Simulation summary

bare (001) surface of C54-TiSi2, Mo atom (in Cl2MoO; bonded to O and 2 Cl, and to 2 Si and 2 Ti of the surface) of reacted MoOCl4 (split into Cl2Mo (on Si and Ti), O (on Si and Ti) and 2 × Cl (on Ti)), at a coverage of 0.64/nm²; PBEsol ΔSCF on r2SCAN+rVV10 geometries (remark: not checked against measurements; the thin slab distorts; the surface is metastable, as it has a lower form; other products may be lower; less sure for a transition metal in a compound); core-level Mo 3d5/2 binding-energy shift (relative to Mo bonded to O and 4 Cl in gaseous MoOCl4, after adding the adsorbate-free surface's work function): -8.07 eV
dehydrated a-SiO2 (strained, exposed Si sites, 1.4 free OH nm⁻²), Mo atom (bonded to 12 C, and to Si of the surface) of intact adsorbed Mo(C6H6)2, at a coverage of 0.69/nm²; r2SCAN ΔSCF on r2SCAN+rVV10 geometries (remark: not checked against measurements; one small patch, and a learned potential made the glass; the surface is metastable, as it has a lower form; less sure for a transition metal in a compound); core-level Mo 3d5/2 binding-energy shift (relative to Mo bonded to 12 C in gaseous Mo(C6H6)2): 1.84 eV; initial-state part of the Mo 3d5/2 shift (relative to Mo bonded to 12 C in gaseous Mo(C6H6)2): 2.78 eV; final-state (screening) part of the Mo 3d5/2 shift (relative to Mo bonded to 12 C in gaseous Mo(C6H6)2): -0.94 eV
bare (010)-oriented β-Ga2O3 surface, Mo atom (in ClMoO2; bonded to 2 O and Cl, and to 2 O of the surface) of reacted MoO2Cl2 (split into ClMoO2 (on Ga and O) and Cl (on Ga)), at a coverage of 0.73/nm²; PBEsol ΔSCF on r2SCAN+rVV10 geometries (remark: not checked against measurements; the surface is metastable, as it has a lower form; other products may be lower; less sure, as electrons probably drifted into a level that the hole pulls down; less sure for a transition metal in a compound); core-level Mo 3d5/2 binding-energy shift (relative to Mo bonded to 2 O and 2 Cl in gaseous MoO2Cl2): -1.31 eV
structurally distorted (100)-oriented cubic TaN with a bare surface, Mo atom (bonded to 5 Cl, and to N and 2 Ta of the surface) of intact adsorbed MoCl5, at a coverage of 0.65/nm²; r2SCAN ΔSCF on r2SCAN+rVV10 geometries (remark: not checked against measurements; the thin slab distorts; the surface is metastable, as it has a lower form; may be in another magnetic state; the slab is probably too thin, so it may be 0.4 eV off; less sure for a transition metal in a compound); core-level Mo 3d5/2 binding-energy shift (relative to Mo bonded to 6 C in gaseous hexacarbonylmolybdenum, after adding the adsorbate-free surface's work function): -3.29 eV; initial-state part of the Mo 3d5/2 shift (relative to Mo bonded to 6 C in gaseous hexacarbonylmolybdenum, after adding the adsorbate-free surface's work function): -0.11 eV; final-state (screening) part of the Mo 3d5/2 shift (relative to Mo bonded to 6 C in gaseous hexacarbonylmolybdenum, after adding the adsorbate-free surface's work function): -3.18 eV
Si0.5Ge0.5(100)-p(2×2) (clean, asymmetric-dimer model), Mo atom (in C5MoO5; bonded to 5 C, and to Si and Ge of the surface) of reacted Mo(CO)6 (split into C5MoO5 (on Ge and Si) and CO (on Si)), at a coverage of 0.82/nm²; PBEsol ΔSCF on r2SCAN+rVV10 geometries (remark: not checked against measurements; one random arrangement of the alloy; other products may be lower; less sure for a transition metal in a compound); core-level Mo 3d5/2 binding-energy shift (relative to Mo bonded to 6 C in gaseous hexacarbonylmolybdenum): -1.73 eV
uncovered (111) face of platinum, Mo atom (in F5Mo; bonded to 5 F, and to Pt of the surface) of the adsorbed product of the step MoF6 → MoF5* + F*, at a coverage of 0.94/nm²; RPBE ΔSCF on r2SCAN+rVV10 geometries (remark: not checked against measurements; the program warned about the relaxation's electronic state; the product may have lower forms; less sure for a transition metal in a compound); core-level Mo 3d5/2 binding-energy shift (relative to Mo bonded to 6 F in gaseous MoF6, after adding the adsorbate-free surface's work function): -6.37 eV
clean InP(110) slab, Mo atom (bonded to 6 F, and to P of the surface) of intact adsorbed MoF6, at a coverage of 0.68/nm²; HSE06 ΔSCF on r2SCAN+rVV10 geometries (remark: not checked against measurements; less sure, as electrons probably drifted into a level that the hole pulls down; less sure for a transition metal in a compound); core-level Mo 3d5/2 binding-energy shift (relative to Mo bonded to 6 F in gaseous MoF6): -6.05 eV